1. rhombohedral Tl₆WO₁₂ (thallium tungsten oxide) in No. 148: r2SCAN, harmonic highest Γ-point phonon frequency without LO-TO splitting (r2SCAN) 797 cm^-1, most negative vibrational frequency with the r2SCAN meta-GGA (0 if all frequencies are real) -47 cm^-1, r2SCAN wavenumber of the lowest Γ-point optical phonon (negative when imaginary) -22 cm^-1, maximum phonon frequency (r2SCAN) 798 cm^-1, r2SCAN minimum phonon frequency ω_min over cell-doubling modes (< 0 if imaginary) -47 cm^-1
2. monoclinic Ti₄CO₅ in No. 12: r2SCAN, harmonic highest Γ-point phonon frequency without LO-TO splitting (r2SCAN) 716 cm^-1, most negative vibrational frequency with the r2SCAN meta-GGA (0 if all frequencies are real) -147 cm^-1, r2SCAN wavenumber of the lowest Γ-point optical phonon (negative when imaginary) 63 cm^-1, maximum phonon frequency (r2SCAN) 716 cm^-1, r2SCAN minimum phonon frequency ω_min over cell-doubling modes (< 0 if imaginary) -147 cm^-1